Simulation summary

amorphous InGaZnO₄ with a low mass density of 5.24 g cm⁻³, Zn atom (bonded to 4 O; 3.63 Å from the defect) at an O vacancy holding one H (charge +1; as H on metal; the missing O was bonded to 1 In, 1 Ga and 1 Zn; nearest metals Ga at 1.5 Å, Zn at 2.4 Å, In at 3.3 Å, Zn at 3.4 Å and Zn at 3.4 Å) | HSE06 on r2SCAN geometries (remark: such values missed their lab check; a learned potential made the glass) | quadrupole coupling C_Q of ⁶⁷Zn 40.0 MHz